compound	space group	system	theory	remark	result
NbSiSb	P4/nmm	-	AM05	-	computed band gap 0.00 eV
orthorhombic Al₂VO₅ (001) surface	Cmcm, No. 63	d_slab = 14.3 Å	MACE-MPA-0 (machine-learned potential)	-	surface energy 0.99 J/m²
orthorhombic Au₅Ag	Amm2, No. 38	neutral oxygen interstitial (Oᵢ), silver-rich, 36 atoms/cell	MS-PBEl	doubtful: it includes the strain energy of another functional's geometry	defect formation energy 1.43 eV
tetragonal BaAu₃Si	P4/nmm, No. 129	-	DFT-r2SCAN	-	density of states within about 0.4 eV of the Fermi level 0.405 states/eV per atom
trigonal LuRhSn	P31m, No. 157	-	optB88-vdW	-	density of states within about 0.4 eV of the Fermi level 0.552 states/eV per atom
trigonal MgCd₂S₂Te	P3m1, No. 156	-	DFT-r2SCAN	-	mean electron mass 0.17 electron masses
orthorhombic ZrPd₇As₂	Fmmm, No. 69	-	DFT-r2SCAN	-	density of states within about 0.4 eV of the Fermi level 0.409 states/eV per atom
triclinic FeTaNbS₆	P1, No. 1	-	PET-OMat-S+D3(BJ) (machine-learned potential)	-	shear modulus (Hill average) 31.36 GPa; Young's modulus (Hill average) 79.72 GPa; highest zone-centre vibration of the computed cell 405.8 cm⁻¹; energy of mixing from FeTa2S6 and FeNb2S6 in the Cm structure -2.212 meV/atom; Poisson's ratio (Hill average) 0.271
tetragonal Pt₂Pd₃	I4/mmm, No. 139	-	PBEsol+DMFT	-	largest lasting moment of a d shell in the paramagnet 0.103 μB; largest instantaneous moment of a d shell 0.784 μB
monoclinic In₅Ga₃As₅Sb₃	Cm, No. 8	neutral arsenic antisite on the gallium site (AsGa) (site 2 of 3), 48-site supercell, all Δμ = 0 relative to the elemental phases	r²SCAN+SOC	doubtful: it includes the strain energy of another functional's geometry	defect formation energy 1.63 eV
tetragonal trizinc diphosphide	-	zinc-site selenium (SeZn) (site 3 of 3), on 1 of 24 sublattice sites	DFT-HSE06	doubtful: it includes the strain energy of another functional's geometry	substitution energy 1.62 eV
TaPtTe5	P21/m	neutral Ta vacancy, 28-atom cell	HSE06+D3(BJ)	-	density of states within about 0.4 eV of the Fermi level 0.261 states/eV per atom
monoclinic La₂Ir₂Cu	C2/m, No. 12	-	DFT-r2SCAN	-	lattice constant a 9.544 Å; lattice constant b 5.823 Å; lattice constant c 4.308 Å
triclinic manganese(II) pyrovanadate	P-1, No. 2	neutral oxygen monovacancy (v_O) (4-fold site), periodic cell with 66 atoms	r²SCAN+rVV10	-	net spin moment of the cell 62 μB; largest spin moment on one atom 4.203 μB
tetragonal Ti₃CrPt₁₂	P4/mmm, No. 123	titanium-site zirconium (ZrTi) (site 2 of 2), on 1 of 6 sublattice sites	DFT-PBEsol	-	lattice constant a 3.906 Å; lattice constant c 15.62 Å; mean distance from the doped site to its 12 nearest neighbours 2.787 Å; change in volume per atom 1.022 %
tetragonal Sr₂Pt₄CuAl₃	P-4m2, No. 115	aluminum-site zinc (ZnAl) (4-fold site), on 1 of 12 sublattice sites	DFT-PBEsol	-	density of states within about 0.4 eV of the Fermi level 0.441 states/eV per atom